| formula | system | theory | remark | lower bound for the imaginary wavenumber at the transition state [1/cm] |
|---|---|---|---|---|
| OH-terminated Si(111) (one OH per top-layer Si) | etch step (*Si)3Si(OH) + H2O(g) + H2O(g) → (*Si)2Si(OH)2 + *SiH + H2O(g) (H2O breaking the Si-Si back bond, with a second H2O as the proton's relay), supercell cross-section 1.15 nm² | r²SCAN+rVV10 | the saddle covers only a later part of the step | 1226 |